First-principles data

Crystal, Space group, Theory, Remark, TiSe–CrSe mixing energy (P63/mmc endmembers as reference) [meV atom⁻¹]
trigonal Ti5CrSe6, "P-31m, No. 162", PBEsol+SOC, doubtful: the cell and its end members may not have kept one structure, 30.34